Computed values

crystal	symmetry	case	theory	remark	surface energy [J/m2]
Cu2SiS3(010) surface	Fdd2	5.5 Å thick film	SG4	doubtful: it includes the strain energy of another functional's geometry	0.39
Zr3CP(100) surface	Cmcm	3.4 Å thick film	DFT-PBEsol	-	2.25
Mn2Ni4Zn3	C2/m	(100) surface, 11.2 Å film	hybrid DFT (HSE06)	doubtful: it includes the strain energy of another functional's geometry	1.50
CoPdGe2Si2(11-20) surface	R3m	4.0 Å thick film	HSEsol	doubtful: it includes the strain energy of another functional's geometry	1.32
Ru4Rh3	P63/m	(0001) surface, 4.3 Å film	DFT (LDA)	doubtful: it includes the strain energy of another functional's geometry	3.03
Ca3MnGa3Ge2(10-10) surface	P-62m	12.0 Å thick film	hybrid DFT (HSE06)	doubtful: it includes the strain energy of another functional's geometry	0.96
Ni3Sn2Sb(110) surface	Cmcm	17.7 Å thick film	PET-OMat-S (machine-learned potential)	-	1.10
Pt3AuZn2	P4/mmm	(110) surface, 4.0 Å film	PET-MAD-S 1.6 (machine-learned potential)	-	1.63
CoPt2Cu4(010) surface	Immm	5.4 Å thick film	DFT (r2SCAN)	-	1.88
In3Te	Pnma	(001) surface, 12.9 Å film	DFT (r2SCAN)	doubtful	0.26
Pd3In2As(100) surface	Cmc21	5.8 Å thick film	DFT-PBEsol	doubtful: the cells may differ in a second way, such as a distortion that only some of them made, so their differences needn't come from the stated change	1.07
Y3AsS2(100) surface	Immm	5.9 Å thick film	r2SCAN+rVV10	-	1.42
SrZnO2	P3121	(10-10) surface, 11.4 Å film	HISS	doubtful: it includes the strain energy of another functional's geometry	1.03
CaMn2Bi2(010) surface	P21/m	6.1 Å thick film	DFT (LDA)	not the ground state; doubtful: it includes the strain energy of another functional's geometry	0.92
Ag3Cu(100) surface	P4/nmm	8.5 Å thick film	DFT (r2SCAN)	-	1.20
ScBiO3(001) surface	P21/c	3.8 Å thick film	TM	doubtful: it includes the strain energy of another functional's geometry	0.62